Calculated properties

[r2SCAN+rVV10] (0001)-oriented SiC (4H polytype) with one hydrogen atom bonded to each uppermost silicon atom, band of the umbrella of CH3 bonded to N (mixed with the antisymmetric deformation of CH3 bonded to N; 6 modes per cell) at the reacting site after the step Si-H* + Hf(NMe2)4 → Si-Hf(NMe2)3* + HNMe2, cell area 1.0 nm² (remark: not checked against measurements; the product may have lower forms): infrared intensity (per cell, field normal to the surface) = 0.2 km/mol
[r2SCAN+rVV10] α-cristobalite SiO2(101) slab bearing 4.9 single silanols (≡Si-OH) per square nanometer of surface, band of the bend of OH bonded to Si (mixed with the Si-O stretch of OH bonded to Si; the 4th highest in wavenumber of 4 such; one mode per cell) at the reacting site after the step O-H* + Si(nPr)(OMe)3 → O-Si(nPr)(OMe)2* + MeOH, cell area 1.6 nm² (remark: not checked against measurements; the product may have lower forms): infrared intensity (per cell, field normal to the surface) = 5.2 km/mol
[DFT (PBEsol)] Ru(0001) covered by a quarter monolayer of hcp-hollow O in a (2×2) structure, band of the symmetric Ru-N stretch of N bonded to two C and two Ru (mixed with the motion of the slab's own bonds; skeletal bend at N bonded to two C and two Ru; one mode per cell) at the reacting site after the step Ti(NMe2)4 → Ti(NMe2)3* + NMe2*, cell area 1.0 nm² (remark: not checked against measurements; the product may have lower forms): infrared intensity (per cell, field normal to the surface) = 0.4 km/mol
[r2SCAN+rVV10] clean (001) surface of Si0.25Ge0.75, 2×1-reconstructed, band of the wag of AsH2 bonded to Si (one mode per cell) at the reacting site after the step AsH3(g) → AsH2* + H* (at the two atoms of one dimer (bare Si and bare Si)), cell area 2.5 nm² (remark: not checked against measurements; the product may have lower forms): infrared intensity (per cell, field normal to the surface) = 5.1 km/mol
[r2SCAN+rVV10] uncovered (111) face of iridium, band of the antisymmetric Mo-O stretch of O bonded to Ir and Mo (one mode per cell) at the reacting site after the step MoO2Cl2 → MoO2Cl* + Cl*, cell area 1.0 nm² (remark: not checked against measurements; the product may have lower forms): infrared intensity (per cell, field normal to the surface) = 0.0 km/mol
[rev-vdW-DF2] β-Si3N4(0001) covered with NH2 (6.0 nm⁻²) and NH (6.0 nm⁻²), band of the antisymmetric deformation of CH3 bonded to N (8 modes per cell) at the reacting site before the step N-Hf(NH2)(NMe2)2* + NH3 → N-Hf(NH2)2(NMe2)* + HNMe2 (earlier: Hf(NMe2)4 binds at N-H and loses NMe2 as HNMe2, then NH3 replaces the grafted group's NMe2 with NH2, releasing HNMe2), cell area 1.5 nm² (remark: not checked against measurements): infrared intensity (per cell, field normal to the surface) = 8.3 km/mol
[rev-vdW-DF2] Si(100)-(2×1) with the dangling bond of each dimer atom saturated by H, band of the C-C stretch of CH3 bonded to C (mixed with the rock of CH3 bonded to C; the highest in wavenumber of 3 such; one mode per cell) at the reacting site after the step Si-H* + Hf(NEtMe)4 → Si-Hf(NEtMe)3* + HNEtMe, cell area 1.2 nm² (remark: not checked against measurements; the product may have lower forms): infrared intensity (per cell, field normal to the surface) = 3.1 km/mol
[rev-vdW-DF2] hydroxyl-terminated hexagonal La2O3(0001) with a surface OH density of 10.0 nm⁻², band of the La-O stretch of O bonded to Hf and three La (the higher in wavenumber of 2 such; one mode per cell) at the reacting site after the step O-H* + O-HfCl3* → (O)2HfCl2* + HCl (earlier: HfCl4 binds at O-H and loses Cl as HCl), cell area 1.2 nm² (remark: not checked against measurements; one of several forms of this termination; the product may have lower forms; less sure, as it couples to atoms that were held): infrared intensity (per cell, field normal to the surface) = 27 km/mol
[DFT (PBEsol)] amorphous InGaZnO4 with 6.9 OH per nm², band of the antisymmetric W-F stretch of F bonded to W (mixed with the Ga-O stretch of OH bonded to Ga and In; 2 modes per cell) at the reacting site after the step O-H* + O-WF5* → (O)2WF4* + HF (earlier: WF6 binds at O-H and loses F as HF), 1.2 nm² cell (remark: not checked against measurements; one small patch, and a learned potential made the glass; the product may have lower forms; rough, from few k-points): infrared intensity (per cell, summed over both in-plane directions) = 440 km/mol
[r2SCAN+rVV10] GaAs(110), with one OH on each top Ga and one H on each top As, band of the antisymmetric Mo-O stretch of O bonded to Mo (one mode per cell) at the reacting site after the step O-H* + MoO2Cl2 → O-MoO2Cl* + HCl, 1.4 nm² cell (remark: not checked against measurements; the product may have lower forms): infrared intensity (per cell, field normal to the surface) = 1.2 km/mol
[r2SCAN+rVV10] clean β-Ga2O3(010) surface, band of the torsion of CH3 bonded to Si (mixed with the rock of CH3 bonded to Si; one mode per cell) at the reacting site after the step SiMe3(NMe2) → SiMe3* + NMe2*, cell area 1.4 nm² (remark: not checked against measurements; the product may have lower forms; less sure, as it couples to atoms that were held): infrared intensity (per cell, field normal to the surface) = 0.7 km/mol
[rev-vdW-DF2] uncovered (110) face of molybdenum, band of the Si-F stretch of F bonded to Si (one mode per cell) at the reacting site before the step F* + SiF3* → SiF4 (earlier: SiF4 dissociates at its bond to F), cell area 1.1 nm² (remark: not checked against measurements): infrared intensity (per cell, field normal to the surface) = 86 km/mol
[rev-vdW-DF2] amorphous HfO2 surface with 6.7 OH groups per nm², band of the O-H stretch of OH bonded to two Hf (one mode per cell) at the reacting site before the step O-H* + HfCl4 → O-HfCl3* + HCl, cell area 1.2 nm² (remark: not checked against measurements; one small patch, and a learned potential made the glass): infrared intensity (per cell, field normal to the surface) = 39 km/mol
[DFT (PBEsol)] AlN(10-10) surface with each top-layer Al capped by one NH2 and each top-layer N by one H, band of the Hf-N stretch of NH bonded to Al and Hf (one mode per cell) at the reacting site after the step N-H* + N-Hf(NH2)3* → (N)2Hf(NH2)2* + NH3 (earlier: HfCl4 binds at N-H and loses Cl as HCl, then NH3 replaces the grafted group's Cl with NH2, releasing HCl (three times)), cell area 0.9 nm² (remark: not checked against measurements; the product may have lower forms; less sure, as it couples to atoms that were held): infrared intensity (per cell, field normal to the surface) = 13 km/mol
[rev-vdW-DF2] uncovered (111) face of rhodium, band of the antisymmetric In-C stretch of CH3 bonded to In (one mode per cell) at the reacting site after the step InMe3 → InMe2* + Me*, cell area 1.0 nm² (remark: not checked against measurements; the product may have lower forms): infrared intensity (per cell, field normal to the surface) = 0.8 km/mol
[rev-vdW-DF2] bare W(110), band of the Mo-O stretch of O bonded to Mo and W (one mode per cell) at the reacting site after the step MoOCl4 → MoOCl3* + Cl*, 1.1 nm² cell (remark: not checked against measurements; the product may have lower forms): infrared intensity (per cell, field normal to the surface) = 0.1 km/mol
[rev-vdW-DF2] (0001)-oriented α-Al2O3 with a hydroxylated surface (15.3 bridging OH sites/nm²), band of the rock of CH3 bonded to Al (mixed with the bend of OH bonded to two Al; the lower in wavenumber of 2 such; one mode per cell) at the reacting site after the step O-SiMe3* + AlMe3 → O-AlMe2* + SiMe4 (earlier: SiMe3(NMe2) binds at O-H and loses NMe2 as HNMe2), cell area 1.4 nm² (remark: not checked against measurements; the product may have lower forms; less sure, as it couples to atoms that were held): infrared intensity (per cell, field normal to the surface) = 1.7 km/mol
[r2SCAN+rVV10] zinc-blende ZnS(110), with one H2S for each top Zn, a third of them split into SH and H, band of the torsion of SH bonded to Zn (mixed with the torsion of SH2 bonded to Zn; the lower in wavenumber of 2 such; one mode per cell), 1.2 nm² cell (remark: not checked against measurements): infrared intensity (per cell, field normal to the surface) = 0.0 km/mol
[DFT (PBEsol)] uncovered (100) face of copper, band of the Mo-O stretch of O bonded to Cu and Mo (one mode per cell) at the reacting site after the step MoO2Cl2 → MoO2Cl* + Cl*, cell area 1.0 nm² (remark: not checked against measurements; the product may have lower forms): infrared intensity (per cell, field normal to the surface) = 3.5 km/mol
[r2SCAN+rVV10] clean germanium (100) surface with p(2×2) dimer buckling, band of the antisymmetric deformation of CH3 bonded to N (mixed with the antisymmetric deformation of CH3 bonded to C; scissor of CH2 bonded to C and N; 7 modes per cell) at the reacting site after the step Hf(NEtMe)4 → Hf(NEtMe)3* + NEtMe*, cell area 1.3 nm² (remark: not checked against measurements; the product may have lower forms): infrared intensity (per cell, field normal to the surface) = 4.9 km/mol
[DFT (PBEsol)] adsorbate-free InP(110), band of the antisymmetric deformation of CH3 bonded to N (3 modes per cell) at the reacting site after the step SiMe3(NMe2) → SiMe3* + NMe2*, cell area 1.5 nm² (remark: not checked against measurements; the product may have lower forms; rough, from few k-points): infrared intensity (per cell, summed over both in-plane directions) = 44 km/mol